Calculated properties

Q: What does MACE-MPA-0 (machine-learned potential) give for N substituting for S in vysotskite (PdS) [P42/m] (1 in 16)?
A: The ΔE_sub is 3.32 eV.

Task: estimate the LDA result for Cd incorporated on the Al sublattice (Cd_Al) in Ca2AlO4 [I4/mmm] (1 in 5) (remark: doubtful: it includes the strain energy of another functional's geometry).
Answer: ΔE_sub 8.13 eV

Task: estimate the TM result for Hf incorporated on the Sc sublattice (Hf_Sc) in NiAs-type scandium monotelluride [P63/mmc] (1 in 24) (remark: doubtful: it includes the strain energy of another functional's geometry).
Answer: ΔE_sub 1.51 eV

Q: What does PBEsol give for Ti incorporated on the Sc sublattice (Ti_Sc) in Sc2Rh5B2Ge [P4/mbm] (1 in 8)?
A: The ΔE_sub is 0.87 eV.

Q: What does PBEsol give for Li incorporated on the Si sublattice (Li_Si) (site 5 of 5) in silicon carbide [P3m1] (1 in 35)?
A: The ΔE_sub is 5.78 eV.

Task: estimate the r2SCAN+SOC result for Zr substituting for Mo (6-fold site) in Mo5Si3 [C2/c] (1 in 20) (remark: doubtful: it includes the strain energy of another functional's geometry).
Answer: ΔE_sub 0.14 eV

Q: What does r2SCAN+rVV10 give for Fe substituting for Cu in Pt7Cu2 [P-31m] (1 in 6) (remark: doubtful: it includes the strain energy of another functional's geometry)?
A: The ΔE_sub is -0.68 eV.

Q: What does r2SCAN give for Rh incorporated on the Ir sublattice (Rh_Ir) in Ca2La2Ir [P2/m] (1 in 6)?
A: The ΔE_sub is 0.22 eV.

Task: estimate the r2SCAN+rVV10 result for P incorporated on the Sb sublattice (P_Sb) (site 2 of 4) in Sb4Te3 [R-3m] (1 in 32).
Answer: ΔE_sub 0.88 eV

Task: estimate the r2SCAN-L result for Ca incorporated on the La sublattice (Ca_La) in La2RuNi3 [R-3m] (1 in 8) (remark: doubtful: it includes the strain energy of another functional's geometry).
Answer: ΔE_sub 0.48 eV

Q: What does r2SCAN+rVV10 give for Br incorporated on the Te sublattice (Br_Te) in Y10In3Te3 [P-62m] (1 in 6)?
A: The ΔE_sub is 1.02 eV.

Task: estimate the PET-OMat-S (machine-learned potential) result for Cr incorporated on the W sublattice (Cr_W) in WZn6 [Fm-3m] (1 in 4).
Answer: ΔE_sub -0.06 eV

Task: estimate the r2SCAN+rVV10 result for Au substituting for Pd in BaCa3Pd [I4mm] (1 in 5).
Answer: ΔE_sub -0.29 eV

Task: estimate the PBEsol result for Zn incorporated on the Pd sublattice (Zn_Pd) in Ca2PtPd [P4/mmm] (1 in 8).
Answer: ΔE_sub 0.63 eV

Task: estimate the PBEsol result for I incorporated on the Se sublattice (I_Se) (site 1 of 3) in MgZr4Se8 [C2/m] (1 in 16).
Answer: ΔE_sub 0.54 eV

Q: What does SevenNet-l3i5 (machine-learned potential) give for C incorporated on the N sublattice (C_N) in Ti4ZnInN2 [P-6m2] (1 in 8)?
A: The ΔE_sub is 1.67 eV.

Task: estimate the PET-OMat-S (machine-learned potential) result for Zn incorporated on the Cu sublattice (Zn_Cu) in Pt3Cu2 [P-3m1] (1 in 14).
Answer: ΔE_sub -0.80 eV

Task: estimate the WC result for Pb incorporated on the Ge sublattice (Pb_Ge) (site 1 of 2) in Ba4Ge2O [P21/m] (1 in 8) (remark: doubtful: it includes the strain energy of another functional's geometry).
Answer: ΔE_sub 0.08 eV

Task: estimate the HSE06 result for Bi substituting for Te in BeTe [P42/mnm] (1 in 16).
Answer: ΔE_sub 2.68 eV

Q: What does HSE06 give for Sc incorporated on the Zn sublattice (Sc_Zn) in LiNbO3-type zinc metatitanate (1 in 8) (remark: doubtful: it includes the strain energy of another functional's geometry)?
A: The ΔE_sub is -3.74 eV.

Task: estimate the r2SCAN result for Y incorporated on the La sublattice (Y_La) (next to 3 S and 3 Se) in La8AsSe4S3 [R-3m] (1 in 16).
Answer: ΔE_sub 0.54 eV

Q: What does r2SCAN+rVV10+SOC give for Sn incorporated on the Zn sublattice (Sn_Zn) in stannite copper zinc germanium sulfide (1 in 4) (remark: doubtful: it includes the strain energy of another functional's geometry)?
A: The ΔE_sub is 2.33 eV.

Q: What does vdW-DF2 give for Bi substituting for Zr in ZrWN2 [P-6m2] (1 in 8) (remark: doubtful: it includes the strain energy of another functional's geometry)?
A: The ΔE_sub is 7.90 eV.

Q: What does r2SCAN give for Hg incorporated on the Au sublattice (Hg_Au) in AuCuIn2Te4 [I-42m] (1 in 5) (remark: doubtful)?
A: The ΔE_sub is 0.17 eV.

Task: estimate the r2SCAN+rVV10 result for Fe incorporated on the Rh sublattice (Fe_Rh) in Hf2RuRh [Fm-3m] (1 in 8).
Answer: ΔE_sub 1.17 eV

Q: What does HSE06 give for F incorporated on the N sublattice (F_N) in Nb2WCN2 [P-6m2] (1 in 8)?
A: The ΔE_sub is 2.14 eV.

Task: estimate the PBEsol result for Zr incorporated on the Ti sublattice (Zr_Ti) in AgMnTiS4 [Imma] (1 in 4).
Answer: ΔE_sub -0.52 eV

Q: What does HSE06 give for W incorporated on the Ti sublattice (W_Ti) in Ti2ZnN MAX phase (1 in 16)?
A: The ΔE_sub is 2.21 eV.

Task: estimate the SevenNet-l3i5 (machine-learned potential) result for O incorporated on the S sublattice (O_S) (site 2 of 3) in La3CuSiS7 [P63] (1 in 14).
Answer: ΔE_sub -0.94 eV

Task: estimate the r2SCAN result for Al substituting for Si (site 4 of 7) in GeSi7C7Sn [P3m1] (1 in 21).
Answer: ΔE_sub -1.71 eV

Q: What does r2SCAN+D3(BJ)-ATM give for Sn incorporated on the Ta sublattice (Sn_Ta) in magnesium tantalate [P42/mnm] (1 in 8) (remark: doubtful: it includes the strain energy of another functional's geometry)?
A: The ΔE_sub is 6.74 eV.

Task: estimate the MACE-MPA-0 (machine-learned potential) result for Cu substituting for Zn in Ti3Zn2O [P4132] (1 in 8).
Answer: ΔE_sub 0.13 eV